First-principles data

According to HSE06 hybrid DFT, a (101)-oriented surface of tetragonal Pd₄RhSc₅ in P4/mmm, No. 123 (12.8 Å film) has a work function of 3.50 eV. At the optB88-vdW level, an iridium atom occupying a rhodium lattice site in trigonal KRhTe₂ in P3̄m1, No. 164 (1 in 9) (remark: doubtful: it includes the strain energy of another functional's geometry) shows a substitution energy of 0.63 eV. At the evGW0@PBEsol level, BiTe2Cl4 in P-1 shows a computed band gap of 2.52 eV. According to SevenNet-l3i5 (machine-learned potential), a neutral tantalum vacancy (site 1 of 3) in monoclinic NbRu₆Ta₅ in C2/m, No. 12 (24-atom cell, from the pure elements) has a formation energy of 1.95 eV. According to HSE12s, the (101) surface of Nb2Si in I4/mcm (7.8 Å film) has a work function of 3.88 eV. At the MS-B86bl level, an iodine atom occupying a sulfur lattice site (next to 1 Ag, 2 Y and 1 Zr) in orthorhombic AgS₄YZr in Imma, No. 74 (1 in 16) (remark: doubtful: it includes the strain energy of another functional's geometry) shows a substitution energy of 1.10 eV. According to DFT (PBEsol), tetragonal HfRu₃Sc₂ in P4/mmm, No. 123 (remark: without LO-TO splitting) has a highest zone-center phonon frequency of 308 cm-1. At the r2SCAN meta-GGA level, a (112̄0)-oriented surface of hexagonal SbSc₂Te in P6₃/mmc, No. 194 (8.2 Å film) shows a work function of 3.95 eV.